Simulation summary

| formula | symmetry | system | theory | remark | result |
|---|---|---|---|---|---|
| Pt4 cluster on Ag(111) | - | lowest-energy structure found, unreacted with the surface | PBEsol | the same calculation in r2SCAN+rVV10 missed its lab check; rests on an intact structure that is metastable against reacting with the surface | per-atom dissociation energy of the supported cluster into isolated adatoms 0.74 eV; single-atom removal energy, referenced to an isolated adatom on the surface 1.12 eV; formation energy per atom with respect to bulk metal 1.43 eV; reaction energy for dissociation into adsorbed fragments of 2 and 2 atoms 1.51 eV |
| free pair of neutral argon and tin atoms | - | zero of energy at infinitely separated atoms, lowest electronic state obtained | scalar-relativistic Hartree-Fock | not checked against measurements | E_int at R = 2 Å 4.306 eV; E_int at R = 2.2 Å 2.223 eV; E_int at R = 2.4 Å 1.175 eV; E_int at R = 2.6 Å 0.631 eV; E_int at R = 2.8 Å 0.341 eV; E_int at R = 3 Å 0.183 eV |
| B-Nb2O5 | C2/c | Mo on Nb's site | HSE06 | less sure for a partly filled d or f shell; the host's gap is unsure | ε(+/0) − E_v 2.93 eV; E_c − ε(+/0) 1.24 eV |
| HfO2 in the tetragonal P42/nmc structure with Be replacing 3.12% of the cations, charge-balanced by vacancies on 1.56% of the O sites | - | 0% biaxial strain relative to the polar phase's (001) plane, lowest-energy orientation for this phase, one Hf31BeO63 SQS cell | r2SCAN+rVV10 | the tetragonal cell is distorted, and is tetragonal only on average | volume per cation site 33.20 Å3; mean of the two in-plane normal stresses (positive in tension) 1.2 GPa |